Q: What does vdW-DF3-opt2 give for a 2D sheet of SiP (silicon monophosphide) (two monolayers stacked with a 180° twist, phosphorus above silicon)?
A: The binding energy per unit area between the two layers is 0.319 J/m2.

Task: estimate the LDA result for a 2D sheet of ordered InSe₀.₅S₀.₅ (two monolayers stacked with a 180° twist, sulfur above selenium).
Answer: binding energy per unit area between the two layers 0.069 J/m2